Calculated properties

HSE06 gives missing oxygen atom in a low-density amorphous InGaZnO₄ network of 5.53 g/cm³ (Fermi energy at E_C, chemical potential set by ½O₂) (remark: a learned potential made the glass; not checked against measurements; some of its traps are shallow in r2SCAN, and may ionise in a larger cell) a standard deviation of the site-dependent formation energy for the charge state q = 0 of 0.45 eV.